Relaxed structures from a DFT study of the gas-phase silylation WH2Cp2 + Si2Cl6 → WH(SiCl3)Cp2 + SiHCl3

They can include metastable forms and fragments. Learned potentials proposed many of the starting structures.

A free molecule (10 C, 3 Cl, 11 H, 1 Si and 1 W atoms, singlet), relaxed in ωB97X-D3(BJ):
26
pbc="F F F"
W 0.006 -0.228 0.035
C 0.905 -0.2 2.103
H 0.308 -0.329 3.003
C 1.241 1.057 1.504
H 0.931 2.046 1.837
C 2.092 0.787 0.404
H 2.549 1.535 -0.239
C 2.258 -0.624 0.299
H 2.844 -1.128 -0.466
C 1.524 -1.256 1.353
H 1.52 -2.317 1.588
C -1.895 -0.422 1.234
H -1.896 -0.516 2.318
C -2.006 0.806 0.507
H -2.076 1.81 0.923
C -2.042 0.481 -0.871
H -2.157 1.194 -1.684
C -1.921 -0.932 -1.003
H -1.896 -1.471 -1.948
C -1.832 -1.513 0.302
H -1.818 -2.575 0.536
Cl -0.552 0.481 -3.754
Si 0.568 0.96 -2.062
Cl 2.493 0.689 -2.816
Cl 0.394 3.037 -1.963
H 0.458 -1.373 -1.138

The products' complex (10 C, 6 Cl, 12 H, 2 Si and 1 W atoms, singlet), relaxed in ωB97X-D3(BJ):
31
pbc="F F F"
W -0.091 -0.455 -0.431
C 1.005 0.592 -2.226
H 0.617 1.437 -2.791
C 0.802 -0.772 -2.543
H 0.222 -1.148 -3.384
C 1.52 -1.549 -1.577
H 1.602 -2.633 -1.577
C 2.147 -0.664 -0.638
H 2.815 -0.932 0.177
C 1.813 0.665 -1.055
H 2.123 1.584 -0.564
C -0.754 -2.575 -0.007
H -0.181 -3.442 -0.327
C -1.819 -1.966 -0.745
H -2.181 -2.256 -1.73
C -2.344 -0.919 0.05
H -3.185 -0.283 -0.217
C -1.591 -0.854 1.258
H -1.753 -0.138 2.059
C -0.595 -1.884 1.241
H 0.079 -2.139 2.055
H 0.203 2.684 2.03
H 0.295 0.605 0.833
Cl -2.487 1.733 -2.523
Si -1.3 1.665 -0.811
Cl -2.615 2.276 0.69
Cl -0.135 3.389 -0.987
Si 1.112 2.172 3.052
Cl 2.909 1.656 2.249
Cl 0.326 0.546 3.988
Cl 1.441 3.604 4.454

The reactants' complex (10 C, 6 Cl, 12 H, 2 Si and 1 W atoms, singlet), relaxed in ωB97X-D3(BJ):
31
pbc="F F F"
W 0.928 -0.03 0.089
C 1.417 1.125 -1.892
H 1.307 2.203 -1.993
C 0.419 0.168 -2.177
H -0.58 0.394 -2.536
C 0.921 -1.138 -1.883
H 0.406 -2.078 -2.069
C 2.272 -0.959 -1.42
H 2.97 -1.757 -1.178
C 2.573 0.448 -1.405
H 3.521 0.911 -1.14
C -0.017 -0.5 2.168
H -1.073 -0.361 2.377
C 0.571 -1.674 1.602
H 0.058 -2.611 1.397
C 1.98 -1.406 1.485
H 2.735 -2.117 1.157
C 2.237 -0.067 1.947
H 3.204 0.424 2.022
C 0.989 0.469 2.38
H 0.83 1.47 2.773
H 0.715 1.64 0.325
H -0.778 0.128 -0.057
Cl -2.352 2.115 1.791
Si -3.148 1.785 -0.043
Cl -2.018 2.622 -1.503
Cl -4.942 2.753 -0.077
Si -3.615 -0.474 -0.438
Cl -5.633 -0.631 -0.666
Cl -2.784 -1.173 -2.153
Cl -3.113 -1.677 1.117
